First-principles data

wurtzite ZnO, Cu replacing Zn, charge +1, spin 1, about C1 symmetry, nucleus: Cu with 4 O at 1.88 to 1.91 Å, part of the defect and with the most spin by HSE06 (remark: transition-metal guests' couplings missed their lab check; much of the isotropic part may be the PAW potential's error; the orbital term is left out, and may be large) -> smallest-magnitude principal value of the ⁶³Cu hyperfine tensor -204 MHz, ⁶³Cu hyperfine A-tensor eigenvalue with the second-largest absolute value -282 MHz, principal value of A(⁶³Cu) with the largest magnitude -367 MHz, core-electron part A1c of the ⁶³Cu contact hyperfine coupling -150 MHz